Computed values

compound & symmetry & theory & Fe 3d PDOS at E$_{F}$ (states/eV/Fe atom) & Ir 5d PDOS at E$_{F}$ (states/eV/Ir atom) & Al 3p PDOS at E$_{F}$ (states/eV/Al atom) \\
\hline
tetragonal FeIr$_{3}$Al$_{4}$ & P4/mmm, no. 123 & r²SCAN & 0.77 & 0.13 & 0.075 \\